Calculated properties

titanium molybdenum carbide (Ti₂MoC₃) (Pnma, No. 62) | r²SCAN | first-neighbor distance r(Mo–C) 2.08 Å | first-neighbor distance r(Ti–C) 2.14 Å